First-principles data

ordered In0.75Al0.25Sb (Pm) by PBE => shortest Al nearest-neighbour distance 2.714 Å, distance from aluminum to the furthest atom in its first coordination sphere 2.759 Å
In3GaAl2N6 (Cm) by PBE => shortest Al nearest-neighbour distance 1.889 Å, distance from aluminum to the furthest atom in its first coordination sphere 1.967 Å
TaNbAl6 (C2/m) by PBEsol => shortest Al nearest-neighbour distance 2.701 Å, distance from aluminum to the furthest atom in its first coordination sphere 2.869 Å
Be5Fe2Al4 (C2/m) by PBE => shortest Al nearest-neighbour distance 2.466 Å, distance from aluminum to the furthest atom in its first coordination sphere 2.990 Å
ordered LaGa0.5Al0.5O3 (C2/m) by LDA => shortest Al nearest-neighbour distance 1.884 Å, distance from aluminum to the furthest atom in its first coordination sphere 1.885 Å
eta2-AlCu (C2/m) by LDA => shortest Al nearest-neighbour distance 2.354 Å, distance from aluminum to the furthest atom in its first coordination sphere 3.026 Å
ordered AlTa0.5Nb0.5O4 (Cm) by PBE => shortest Al nearest-neighbour distance 1.811 Å, distance from aluminum to the furthest atom in its first coordination sphere 1.954 Å
Al4B3P7 (Cm) by PBE => shortest Al nearest-neighbour distance 2.294 Å, distance from aluminum to the furthest atom in its first coordination sphere 2.409 Å
ordered ScGa0.5Al0.5O3 (Cm) by PBEsol => shortest Al nearest-neighbour distance 1.906 Å, distance from aluminum to the furthest atom in its first coordination sphere 2.008 Å
ordered In0.5Ga0.375Al0.125N (Pm) by PBE => shortest Al nearest-neighbour distance 1.896 Å, distance from aluminum to the furthest atom in its first coordination sphere 1.968 Å
ordered In0.25Al0.75P0.5As0.5 (Pm) by PBE => shortest Al nearest-neighbour distance 2.425 Å, distance from aluminum to the furthest atom in its first coordination sphere 2.495 Å
ordered AlSe0.625S0.375 (Pm) by PBE+D3(BJ) => shortest Al nearest-neighbour distance 2.324 Å, distance from aluminum to the furthest atom in its first coordination sphere 2.568 Å
ordered In0.25Ga0.25Al0.5Sb0.25As0.75 (Pm) by PBEsol => shortest Al nearest-neighbour distance 2.492 Å, distance from aluminum to the furthest atom in its first coordination sphere 2.598 Å
YGaAl2N4 (C2/m) by r2SCAN => shortest Al nearest-neighbour distance 1.971 Å, distance from aluminum to the furthest atom in its first coordination sphere 2.253 Å
GaAl (R-3m), +3% shear strain between [1-100] and [0001] by PBE (remark: doubtful) => shortest Al nearest-neighbour distance 2.909 Å
SrLuAl4Ge4 (P2/m) by PBE => shortest Al nearest-neighbour distance 2.541 Å, distance from aluminum to the furthest atom in its first coordination sphere 2.637 Å